Calculated properties

Formula, Space group, Case, Theory, Remark, Result
Li6LaAs3, Pnma, -, r2SCAN, -, mass per unit volume 3.69 g/cc; atomization energy per atom 3.20 eV/atom
Rh4SnV3O16, Pmm2, -, r2SCAN, the magnetic order is undecided, magnetic moment per atom 0.0 μB per atom
YAl3Se6, P1, -, r2SCAN+rVV10, -, mass per unit volume 4.08 g/cc; energy relative to competing phases 22 meV per atom; atomization energy per atom 4.45 eV/atom
NaFe4N4, P-3m1, (0001) surface plane, r2SCAN, -, work function Φ 2.1 eV
Sc3Se4, Cmmm, -, r2SCAN, -, bulk modulus B 66 GPa
TiTa7Fe4Ir6Sn8, P-4m2, -, PBEsol, -, maximum local magnetic moment 0.86 μ_B; magnetization 0.00 T; absolute spin polarisation at the Fermi level 0.00 %; FM stabilisation energy against the most favourable competing order -16 meV per magnetic atom
Mn5Fe2S8, Cm, -, r2SCAN, -, formation energy -0.9 eV/atom
lithium superoxide, R-3m, -, r2SCAN, the magnetic order is undecided, magnetic moment per atom 0.0 μB per atom